Computed values

At the PBEsol at r2SCAN's lattice level, the complex formed by tin on a lattice site and a hydrogen interstitial in cubic carbon (C) (Fd$\bar{3}$m) (q = +1, near-C_3v geometry) shows a bond length H-C (at the defect) of 1.060 Å.